Computed values

Compound	Case	Functional	Remark	Piezoelectrically stiffened longitudinal sound velocity along the c axis [km/s]
wurtzite Zn0.67Mg0.33O with Be on 8.33% of the cation sites	stress-free, one quasi-random Zn28Mg16Be4O48 cell	r²SCAN	not checked against measurements	7.04
wurtzite-type Al0.67Sc0.33N with gadolinium substituted on 2.08% of the cation sites	fully relaxed, single Al31Sc16GdN48 SQS	r²SCAN	-	8.59
wurtzite AlN with Li on 4.17% of the cation sites and Hf on 8.33% of the cation sites	stress-free, one quasi-random Al42Hf4Li2N48 cell	r²SCAN	-	9.23
wurtzite GaN with La on 8.33% of the cation sites	(0001) film at -2% biaxial strain, one quasi-random Ga44La4N48 cell	LDA	not checked against measurements	7.56
Mg-Hf co-doped wurtzite AlN with 4.17% Mg and 4.17% Hf on the cation sites	fully relaxed, single Al44Mg2Hf2N48 SQS	GGA-PBEsol	-	9.75
Si-substituted wurtzite AlN (cation-site fraction 6.25%) with compensating cation vacancies (cation-site fraction 2.08%)	(0001) epitaxial film, -2% biaxial strain, alloy modeled by one Al44Si3N48 SQS	r²SCAN+rVV10	not checked against measurements	11.55
wurtzite-type GaN with scandium on 25% of the cation sites, filling adjoining basal planes sequentially	relaxed lattice, Ga36Sc12N48 simulation cell	r²SCAN	not checked against measurements	7.83
In-Y co-doped wurtzite AlN with 12.5% In and 12.5% Y on the cation sites	fully relaxed, single Al36In6Y6N48 SQS	HSE06	-	8.69
wurtzite AlN with Dy on 4.17% of the cation sites	stress-free, one quasi-random Al46Dy2N48 cell	LDA	-	10.09
wurtzite AlN with Sc on 4.17% of the cation sites	stress-free, one quasi-random Al46Sc2N48 cell	LDA	-	10.63
Li-Hf co-doped wurtzite GaN with 4.17% Li and 8.33% Hf on the cation sites	fully relaxed, single Ga42Hf4Li2N48 SQS	GGA-PBEsol	not checked against measurements	7.12
wurtzite Al0.75Sc0.25N with Ga on 8.33% of the cation sites	(0001) film at +2% biaxial strain, one quasi-random Al32Sc12Ga4N48 cell	r²SCAN+rVV10	not checked against measurements	8.75
wurtzite AlN with Gd on 25% of the cation sites	stress-free, one quasi-random Al36Gd12N48 cell	r²SCAN	-	7.66
wurtzite-type GaN with dysprosium substituted on 8.33% of the cation sites	fully relaxed, single Ga44Dy4N48 SQS	r²SCAN	not checked against measurements	7.31
Ca-Si co-doped wurtzite GaN with 8.33% Ca and 8.33% Si on the cation sites	(0001) epitaxial film, +2% biaxial strain, alloy modeled by one Ga40Ca4Si4N48 SQS	r²SCAN+rVV10	not checked against measurements	7.67
wurtzite-type Al0.67Sc0.33N with indium substituted on 4.17% of the cation sites	fully relaxed, single Al30Sc16In2N48 SQS	LDA	-	8.24